First-principles data

crystal  space group  system  functional  remark  result
VWMoRu  F-43m  -  MS2  -  enthalpy of formation -0.08 eV per atom
Ag2Cd2I5Cl  Cm  -  GGA-PBEsol  -  relative permittivity εr (electronic contribution, averaged over directions) 5.039; direction-averaged n(0) 2.245
orthorhombic CaLaZn4  Imm2, no. 44  -  PET-OMat-S (machine-learned potential)  -  lowest Γ-point phonon frequency excluding acoustic modes (imaginary reported as negative) 75.45 cm^-1
orthorhombic Fe3Ni3Ga2  Fmmm, no. 69  -  PET-OMat-S (machine-learned potential)  doubtful: it relaxed to a cell whose proportions differ from the given one's by over 8%  average volume per atom 11.9 Å^3/atom
triclinic Ga2In2TeS3Se2  P1, no. 1  -  r²SCAN  without LO-TO splitting  ω_max(Γ) 383 cm^-1
orthorhombic Pb3Hg3SeTe5  Pmm2, no. 25  -  r²SCAN  -  average volume per atom 40.1 Å^3/atom
Zr4Pt2CN  P-3m1  -  GGA-PBEsol  -  lowest Γ-point phonon frequency excluding acoustic modes (imaginary reported as negative) 64.17 cm^-1
trigonal SrPbMg2O2S2  P3m1, no. 156  -  rVV10  -  B0 64 GPa
tetragonal Ti5Mo3  P4/mmm, no. 123  -  DFT-LDA  -  enthalpy of formation -0.08 eV per atom
zinc-blende GaSb  F-43m, no. 216  -  optB88-vdW  -  average volume per atom 30.4 Å^3/atom
rhombohedral perovskite BiAlO3  -  +6.75% shear strain between [1-100] and [11-20]  GGA-PBEsol  -  strain energy per atom 14.58 meV atom⁻¹; shear stress 6.285 GPa
orthorhombic La2ScGe2  Immm, no. 71  -  PET-OMAD-S (machine-learned potential)  -  VRH shear modulus G 44.52 GPa; modulus of elasticity (Hill average) 108.9 GPa; Voigt-Reuss-Hill Poisson ratio ν_VRH 0.224; longitudinal sound speed in the polycrystalline material 4.539 km/s; polycrystalline shear wave velocity 2.708 km/s; θD^el 302.8 K
monoclinic Ge4SSe2Te  P2/m, no. 10  -  SevenNet-0 (machine-learned potential)  -  enthalpy of formation -0.14 eV per atom
La2CoNiO6  R-3  +1.2% shear strain between [11-20] and [1-100]  HISS  -  highest spin moment of any atom 1.695 Bohr magnetons; strain energy per atom 0.382 meV atom⁻¹; shear stress 0.922 GPa
trigonal CsK2YNb2O8  P-3m1, no. 164  -  DFT-LDA  -  average electron effective mass 0.97 m₀
Ag2ZnGeS3Te  Cm  -  SevenNet-0 (machine-learned potential)  -  average volume per atom 24.2 Å^3/atom